First-principles data

CuHg2BSe4 [I-4, #82], start: HSE06; G₀W₀@HSE06; min. Eg^dir (G0W0, HSE06 start) 0.66 eV; G0W0 offset of the lowest direct gap above the band gap (HSE06 starting point) 0.00 eV